{"formula": "*MoO2Cl2 → *MoO2Cl + *Cl on Mo(110) predosed with hydrogen to 5.3 atoms nm⁻²", "case": "1.12 nm² cell", "xc": "harmonic transition-state theory on rev-vdW-DF2", "remark": "this method missed its lab check on clean surfaces' barriers; may be too fast, as any rise to the separated fragments isn't counted", "base-10 logarithm of the reaction probability per incident gas molecule at 300 °C, if not blocked by the layer": 0.0}